Simulation summary

compound	symmetry	functional	states at Fermi level [per eV per atom]
CuNiCe	Pnma, No. 62	DFT (r2SCAN)	1.154
Ru<sub>5</sub>VHoGe<sub>2</sub>	P4/mmm, No. 123	DFT-PBE	0.89
Li5Fe3O8	F222	r2SCAN+U	0.079
RhMn<sub>2</sub>GeO<sub>6</sub>	R3, No. 146	r2SCAN+U	0.278
InAu<sub>2</sub>LaSi	I4mm, No. 107	DFT (r2SCAN)	0.36
IrUSi	Pnma, No. 62	DFT (r2SCAN)	0.691
TaV4P5	P-6m2	DFT (r2SCAN)	0.388
Os<sub>2</sub>SiB	Pnma, No. 62	DFT (r2SCAN)	0.393